Computed values

We ran r2SCAN meta-GGA on trigonal PtCo6Ge4 (space group P3m1) (-3% biaxial strain in the (0001) plane) and found that its magnetic moment is 0.63 μ_B/atom.
We ran r2SCAN meta-GGA on monoclinic GaInS2Se (space group Cm) and found that its enthalpy of formation is -0.73 eV/atom.